First-principles data

Compound  Symmetry  Case  Method  Remark  Result
amorphous oxide with a metal composition of In:Ga:Zn = 10:1:1  -  In atom (bonded to 6 O at 2.09 to 2.31 Å) (the higher in coupling of 2 such), pristine, quenched model 5  r2SCAN with semicore states  such values missed their lab check, which had only other elements; a learned potential made the glass  C_Q (e²qQ/h) of ¹¹⁵In 239 MHz
aqueous reaction C6H16Si4 (SMILES C1[SiH]2C[SiH]3C[SiH]1C[SiH](C2)C3) + H2O → C6H18OSi4 (SMILES C[SiH]1C[SiH]2C[SiH](O)C[SiH](C1)C2)  -  solutes in molecular (undissociated) form, 1 M in pure water, implicit solvation only  r2SCAN-D4/SMD//B3LYP-D4  checked against only a few measurements  Gibbs free energy of reaction at 25 °C -59.1 kJ mol⁻¹
4H-SiC(0001), with one OH on each top Si atom  -  band of the Si-O stretch of OH bonded to Si (the lower in wavenumber of 2 such; 6 modes per cell) at the reacting site before the step O-H* + Hf(NMe2)4 → O-Hf(NMe2)3* + HNMe2, 1.0 nm² cell  PBEsol  an idealized termination  intensity-weighted mean harmonic frequency 834 cm-1
Mg1 O1  #225  Hg substituting for Mg, charge -1, spin 1/2, about Oh symmetry, nucleus: Mg with 6 O at 1.93 to 2.13 Å, 4.29 Å from the atom with the most spin, mean of 6 alike  HSE06  the isotropic part lacks core polarization  principal value of A(²⁵Mg) with the lowest magnitude -6.18 MHz; ²⁵Mg A-tensor eigenvalue ranked second by absolute value -6.18 MHz; principal value of A(²⁵Mg) with the greatest magnitude -7.17 MHz
interstitial oxygen close to the interface of m-HfO2(001) with amorphous SiO2  -  2.3 Å into the monoclinic HfO2 from interface 2, bonded to 3 Hf at charge 0, bonded to 3 Hf at charge -2  HSE06  one site in one model; the defect moves or rebonds away from this site; its depth differs with its charge; this method missed its lab check  trap level E_t(0/-2) above E_V of monoclinic HfO2 2.14 eV; (0/-2) trap depth below the conduction band of monoclinic HfO2 (E_C − E_T) 3.54 eV; (0/-2) charge transition level above the VBM of amorphous SiO2 2.74 eV; (0/-2) charge transition level below the CBM of amorphous SiO2 4.73 eV
m-ZrO2  -  complex formed by Sr substituting for Zr and Ta substituting for Zr, charge 0, spin 1/2, about C1 symmetry, nucleus: Zr with 7 O at 2.03 to 2.47 Å, 2.04 Å from the atom with the most spin  HSE06  this charge is never the stable one; the isotropic part is numerically unsure by about 3 MHz; the isotropic part lacks core polarization  isotropic ⁹¹Zr HFCC 14.8 MHz
amorphous oxide with a metal composition of In:Ga:Zn = 5:1:3  -  O atom (bonded to 3 In; to 4 In without the defect; 3.39 Å from the defect) at interstitial H (charge +1; as a hydroxyl; nearest metals Ga at 2.3 Å, In at 2.5 Å, Ga at 2.8 Å, In at 2.9 Å and Zn at 3.0 Å)  r²SCAN  not checked against measurements; a learned potential made the glass; includes a lasting rearrangement of the glass; without the cell's charged background, about 0.2 eV higher per unit of positive charge; with the core hole its sign may differ  initial-state contribution to the O 1s binding energy shift from the average over O atoms in the defect-free film -0.39 eV; initial-state oxygen 1s core-electron binding energy minus that of the same atom without the defect -0.70 eV
the aqueous cleavage of the Ge-O bond of Ge(OH)3-OGe(OH)3 (a cluster model of GeO2) by HF  -  6 further explicit waters, etchant at 1 mol/L, associative path  LC-ωPBE-D3(BJ)/SMD//B3LYP-D4  this method missed its lab check  ΔG of the reactant complex vs. separated reactants (25 °C) 14.1 kJ mol⁻¹; ΔG‡(TS1) vs. separated reactants (Ge–F formation, 25 °C) 24.5 kJ mol⁻¹; Gibbs free energy of the first intermediate (adduct) relative to the separated reactants at 25 °C 14.9 kJ mol⁻¹; ΔG of TS2 vs. separated reactants (H transfer, 25 °C) 17.3 kJ mol⁻¹; G_rel of intermediate 2 (adduct, 25 °C, reference: reactants at infinite separation) 17.6 kJ mol⁻¹; Gibbs free energy of TS3 (Ge-O bond cleavage) relative to the separated reactants at 25 °C 24.2 kJ mol⁻¹
the reaction Rh(CH2CHCHCH2)(Cp)* → Rh(Cp)* + CH2CHCHCH2* on Rh(211) precovered with 1.7 (Cp) per nm²  -  1.78 nm² cell  harmonic transition-state theory on RPBE//rev-vdW-DF2  the layer rearranges into a higher form than its reference, and a lower one may exist; the search may have missed a lower arrangement of the layer; may be too fast, as any rise to the separated fragments isn't counted; the reactant is unbound in this method, so this means little  log10 k_f(200 °C) in s⁻¹ 8.7; log10 k_f(300 °C) in s⁻¹ 9.4; log10 k_f(400 °C) in s⁻¹ 10.0
the gas-phase protolysis SiH(CH3)3 + PH3 → CH3SiH(CH3)PH2 + CH4  -  -  transition-state theory with Eckart tunneling on PW6B95-D3(BJ)//ωB97X-D3(BJ)  the same calculation in ωB97M-V missed its lab check on rates  log₁₀ of the rate coefficient in cm³ molecule⁻¹ s⁻¹ at 100 °C in the high-pressure limit -51.0; log₁₀ of the rate coefficient in cm³ molecule⁻¹ s⁻¹ at 200 °C in the high-pressure limit -43.1; log₁₀ of the rate coefficient in cm³ molecule⁻¹ s⁻¹ at 300 °C in the high-pressure limit -37.9; log₁₀ of the rate coefficient in cm³ molecule⁻¹ s⁻¹ at 400 °C in the high-pressure limit -34.2
CH3C(C)NC/CoAl(110) adsorption system (Al/Co-terminated, 14.3 Al/nm² preadsorbed)  -  supercell area of 0.91 nm²  RPBE//rev-vdW-DF2  the same calculation in rev-vdW-DF2 missed its lab check on clean surfaces; the program warned about an electronic state  ΔE_ads relative to the clean surface (positive = weaker adsorption) 0.82 eV
the gas-phase protolysis Co(CH2CHCH2)(CO)3 + HI → CoI(CO)3 + CH3CHCH2  -  -  ωB97X-D3(BJ)  -  Co–C bond distance (reacting bond, first reactant) 1.99 Å; MBO(Co–C) for the reacting bond in the first reactant 1.93; first reactant's Hirshfeld charge on cobalt -0.02 e; r(H-I) for the reacting bond of reactant 2 1.61 Å; second-reactant Mayer bond order for the H–I bond that undergoes reaction 0.99
amorphous indium gallium oxide with an atomic In:Ga ratio of 1:2  -  O atom (bonded to 1 In and 2 Ga; 2.88 Å from the defect) at an O vacancy holding one H (charge -1; as H on metal; the missing O was bonded to 3 Ga; nearest metals Ga at 1.9 Å, Ga at 2.1 Å, Ga at 2.4 Å, Ga at 2.7 Å and Ga at 3.4 Å)  LAK on r2SCAN geometries  such values missed their lab check; a learned potential made the glass; it may ionize in a larger cell; metals trap two of the electrons, and in HSE06 such forms are almost never as stable as charge +1  ¹⁷O quadrupole coupling constant (C_Q) 3.58 MHz
Si0.5Ge0.5(100)-(2×1):H with one H per dimer atom  -  Zn atom (in C2H5Zn; bonded to C, and to Si of the surface) of the adsorbed product of the step Si-H* + ZnEt2 → Si-ZnEt* + C2H6, adsorption density 0.82 nm⁻²  PBEsol ΔSCF on r2SCAN+rVV10 geometries  its lab check passed, but had no case like this; one random arrangement of the alloy; its calibration, in a metal, may not carry over; the product may have lower forms  Zn 2p3/2 core-level binding energy (CLBE, from the surface's pre-adsorption vacuum level, aligned to one measured peak) 1026.97 eV
Al4 As1 Sb3  #215  B interstitial defect, chemically ordered alloy  G0W0 from r2SCAN + r2SCAN+rVV10 relaxation energies  a lower state may be missing; spin-orbit coupling matters here, and is left out; a charge may not be stable; not converged with the cell's size; not checked against measurements  (+/0) thermodynamic transition level above the valence band edge 1.12 eV; (0/−) thermodynamic transition level above the valence band edge 1.14 eV
amorphous In-Ga-Zn oxide (In:Ga:Zn = 4:2:3)  -  O atom (neighbours Ga at 1.90 Å (which has 4 O), Zn at 1.95 Å (4 O), In at 2.13 Å (4 O); 2.39 Å from the defect) at an O vacancy with one H 3.1 Å away (charge 0; as H on metal; the missing O was bonded to 1 In, 1 Ga and 2 Zn; the metals nearest to the vacant site are Zn at 1.9 Å, In at 2.2 Å, In at 2.4 Å, Ga at 2.7 Å and Ga at 3.4 Å)  LAK on r2SCAN geometries  not checked against measurements; a learned potential made the glass; it may ionize in a larger cell; this form is never the stable one in HSE06  isotropic ¹⁷O hyperfine constant a_iso -42.9 MHz; ¹⁷O HFC tensor principal value of least magnitude -34.8 MHz; intermediate-magnitude principal component of the oxygen-17 hyperfine interaction -34.9 MHz; principal ¹⁷O hyperfine coupling constant of largest magnitude -59.1 MHz
a single Pt adatom at a close-packed step of Ir(100)  -  -  transition-state theory on PBEsol with r2SCAN+rVV10's prefactor  the same calculation in r2SCAN+rVV10 missed its lab check on barriers  terrace hopping rate per path at 25 °C 2e-06 s⁻¹; terrace hopping rate per path at 100 °C 0.0084 s⁻¹; terrace hopping rate per path at 250 °C 110 s⁻¹; terrace hopping rate per path at 400 °C 21000 s⁻¹
one-electron reduction of aqueous [Ni(HO2)(H2O2)(O2)(H2O)3] to [Ni(HO2)3(H2O)3]⁻  -  ligand, in any protonation state: peroxide  ωB97M-V/SMD//B3LYP-D4 with 12 explicit outer waters  the method's mean absolute error on like measurements is 0.19 V; a ligand is largely a radical, so the oxidation state is only formal  standard reduction potential E° versus the standard hydrogen electrode 0.61 V
amorphous oxide with a metal composition of In:Ga:Zn = 1:3:6  -  Zn atom (with a share of the trapped electrons; neighbours O at 1.92, 2.01 and 2.16 Å; nearest metal Zn at 2.43 Å; 1.52 Å from the defect) at an O vacancy (charge 0; the missing O was bonded to 1 Ga and 3 Zn; nearest metals Zn at 1.5 Å, Ga at 2.2 Å, Zn at 2.4 Å, Zn at 2.6 Å and Ga at 3.1 Å)  r2SCAN ΔSCF  not checked against measurements; a learned potential made the glass; it may ionize in a larger cell  zinc 2p core-level binding energy minus its mean value in the film without defects -0.51 eV
clean 2×1-reconstructed Ge(001) surface  -  band of the Ge-H stretch of GeH bonded to B and two Ge (one mode per cell) at the reacting site after the step BH3(g) → BH2* + H* (at the two atoms of one dimer (bare Ge and bare Ge)), 2.6 nm² surface cell  rev-vdW-DF2  other bonds also changed, which the equation doesn't show; the product may have lower forms  harm. freq. 1886 cm-1
amorphous indium gallium oxide with an atomic In:Ga ratio of 1:5  -  Ga atom (bonded to 4 O; 2.83 Å from the defect) at interstitial H (charge +1; as a hydroxyl; nearest metals Ga at 2.4 Å, Ga at 2.5 Å, Ga at 2.6 Å, Ga at 2.8 Å and Ga at 3.1 Å)  LAK on r2SCAN geometries  such values missed their lab check; a learned potential made the glass; includes a lasting rearrangement of the glass  C_Q(⁷¹Ga) 16.8 MHz
clean anatase TiO2(101)  -  surface Ti atom (bonded to 5 O, and to N of the adsorbate; 0.7 Å below the adsorbate-free surface's top heavy atom) beside intact adsorbed benzotriazole, adsorption density 0.86 nm⁻²  r2SCAN ΔSCF on r2SCAN+rVV10 geometries  its lab check passed, but had no case like this; less sure for a transition metal in a compound  initial-state part of BE(Ti 2p3/2) − BE(substrate Ti 2p3/2) -0.18 eV
near-interface V_As in a pseudomorphic In0.5Ga0.5As/InP(001) heterostructure  -  9.6 Å into the In0.5Ga0.5As from interface 2, at a site bonded to 2 Ga + 2 In, Fermi level at the VBM of In0.5Ga0.5As, against grey As  HISS  one site in one model; not converged with the cell's size; not checked against measurements  defect formation energy in charge state -1 4.28 eV
Al3Sc  Pm-3m  free-standing 2.15 nm diameter [111] nanowire, 151 atoms per repeat, as Al113Sc38  PBEsol on rescaled r2SCAN geometries  not checked against measurements  energy per atom relative to the bulk crystal at 0 K (excess atoms referenced to Sc metal) 0.332 eV per atom; nominal-area surface energy γ (0 K, excess atoms at the chemical potential of bulk Sc metal) 1.69 J/m2